First-principles data

Compound, Space group, System, Theory, Remark, Result
ZnInGaO₄ (indium gallium zinc oxide), "R3m, #160", substitutional Ca on the Ga site (Ca_Ga), DD-RSH-CAM, the carriers may be the host's own; a charge may not be stable; the host's gap may be too wide; this method missed its lab check, transition level above valence band (+1/0) 1.20 eV; transition level below conduction band (+1/0) 3.28 eV
ordered In₀.₂₅Al₀.₇₅P, "P4̄3m, #215", "substitutional Fe on the Al site (Fe_Al), an ordered alloy", DD-RSH-CAM, less sure for a partly filled d or f shell; this method missed its lab check, transition level above valence band (0/-1) 1.08 eV; transition level below conduction band (0/-1) 1.47 eV
ZnO (zinc oxide), -, "vacancy–In defect pair (v_Zn–In_Zn), in its lowest form at each charge", DD-r2SCAN, not checked against measurements, transition level above valence band (0/-1) 1.33 eV; pressure coefficient of the transition level's height above the valence band (0/-1) -17 meV/GPa; pressure coefficient of the transition level's depth below the conduction band (0/-1) 33 meV/GPa
monoclinic zirconia, -, "substitutional Sc on the Zr site (Sc_Zr), net spin 2 μB at charge +1 and 1 μB at charge 0, in a metastable form at charge 0", HSE06, the same atoms are lower as another defect; the host itself traps this carrier about as well, transition level above valence band (+1/0) 0.44 eV; transition level below conduction band (+1/0) 4.85 eV
C-type scandium oxide, -, "substitutional Au on the Sc site (Au_Sc), on the 24d site with 6 O neighbours at a mean 2.12 Å", DD-RSH-CAM, "spin-orbit coupling matters here, and is left out; less sure for a partly filled d or f shell; the carriers may be the host's own; a charge may not be stable; the host's gap may be too wide", transition level above valence band (+2/+1) 1.61 eV; transition level below conduction band (+2/+1) 5.66 eV
O at an interstitial site in amorphous In-Ga-Zn oxide (In:Ga:Zn = 1:1:2 at. ratio), -, "at a site where it rests at charge 0 as a peroxide ion, with O bonded to Ga at 1.93 Å, Zn at 2.04 Å, and O bonded to Ga at 1.89 Å, Zn at 1.97 Å", HSE06, "a learned potential made the glass; not checked against measurements, and a related check on crystals missed; one site in one model; includes a lasting rearrangement of the glass", transition level above valence band (0/-2) 1.06 eV
AlSb (aluminum antimonide), -, substitutional Ir on the Al site (Ir_Al), r2SCAN+rVV10 with HSE06 band edges, "spin-orbit coupling matters here, and is left out; less sure for a partly filled d or f shell; a charge may not be stable", transition level above valence band (+2/+1) 0.17 eV; transition level below conduction band (+2/+1) 1.58 eV
rhombohedral lithium niobate, "R3c, #161", substitutional Au on the Nb site (Au_Nb), G0W0@r2SCAN + r2SCAN relaxation energies, "spin-orbit coupling matters here, and is left out; less sure for a partly filled d or f shell; a charge may not be stable; the host's gap is unsure; not converged with the cell's size; not checked against measurements", transition level above valence band (-2/-3) 3.47 eV; transition level above valence band (-3/-4) 3.53 eV